Within r²SCAN, tetragonal CuTa2 (I4/mcm, tetragonal) is found to have a 450 nm reflectance of 52 %, a 550 nm reflectance of 58 %, a 633 nm reflectance of 61 % and a 650 nm reflectance of 60 %.
hexagonal Ge4Ni6Y (P-6m2, hexagonal) was studied in r²SCAN, where its 450 nm reflectance equals 42 %, its 550 nm reflectance equals 51 %, its 633 nm reflectance equals 54 % and its 650 nm reflectance equals 54 %.
tetragonal MnMo4V5 (P4/mmm, tetragonal) was studied in r²SCAN, where its 450 nm reflectance equals 55 %, its 550 nm reflectance equals 59 %, its 633 nm reflectance equals 59 % and its 650 nm reflectance equals 59 %.
Zr4PtN2 (Cmcm) was studied in r²SCAN, where its 450 nm reflectance equals 43 %, its 550 nm reflectance equals 51 %, its 633 nm reflectance equals 53 % and its 650 nm reflectance equals 54 %.
SrPtP2 (Cmcm) was studied in r²SCAN, where its 450 nm reflectance equals 36 %, its 550 nm reflectance equals 37 %, its 633 nm reflectance equals 38 % and its 650 nm reflectance equals 39 %.
monoclinic InPd4Sn (C2/m, monoclinic) was studied in r²SCAN, where its 450 nm reflectance equals 43 %, its 550 nm reflectance equals 54 %, its 633 nm reflectance equals 61 % and its 650 nm reflectance equals 63 %.
tetragonal As3Cu4SbSr2 (P-4m2, tetragonal) was studied in r²SCAN, where its 450 nm reflectance equals 42 %, its 550 nm reflectance equals 34 %, its 633 nm reflectance equals 29 % and its 650 nm reflectance equals 31 %.
hexagonal C2SbSc4Sn (P-6m2, hexagonal) was studied in r²SCAN, where its 450 nm reflectance equals 44 %, its 550 nm reflectance equals 52 %, its 633 nm reflectance equals 54 % and its 650 nm reflectance equals 53 %.
Within r²SCAN, MoMnIrGe (F-43m) is found to have a 450 nm reflectance of 52 %, a 550 nm reflectance of 56 %, a 633 nm reflectance of 52 % and a 650 nm reflectance of 50 %.
Within r²SCAN, CoNi6Zn (P4/mmm) is found to have a 450 nm reflectance of 64 %, a 550 nm reflectance of 69 %, a 633 nm reflectance of 69 % and a 650 nm reflectance of 69 %.
Within r²SCAN, CaLa2Pd9 (P4/mmm) is found to have a 450 nm reflectance of 47 %, a 550 nm reflectance of 47 %, a 633 nm reflectance of 48 % and a 650 nm reflectance of 48 %.
tetragonal PdZn3Zr12 (P4/mmm, tetragonal) was studied in r²SCAN, where its 450 nm reflectance equals 55 %, its 550 nm reflectance equals 63 %, its 633 nm reflectance equals 66 % and its 650 nm reflectance equals 66 %.
Within r²SCAN, tetragonal Ga2Pt9Sn (P4/mmm, tetragonal) is found to have a 450 nm reflectance of 63 %, a 550 nm reflectance of 64 %, a 633 nm reflectance of 65 % and a 650 nm reflectance of 65 %.
SrCu2SiP (I4mm) was studied in r²SCAN, where its 450 nm reflectance equals 39 %, its 550 nm reflectance equals 39 %, its 633 nm reflectance equals 40 % and its 650 nm reflectance equals 40 %.
tetragonal Ge3La2PdPt4 (P-4m2, tetragonal) was studied in r²SCAN, where its 450 nm reflectance equals 42 %, its 550 nm reflectance equals 50 %, its 633 nm reflectance equals 51 % and its 650 nm reflectance equals 52 %.
Within r²SCAN, tetragonal Ag15Mg4Sn (P4/mmm, tetragonal) is found to have a 450 nm reflectance of 64 %, a 550 nm reflectance of 76 %, a 633 nm reflectance of 89 % and a 650 nm reflectance of 89 %.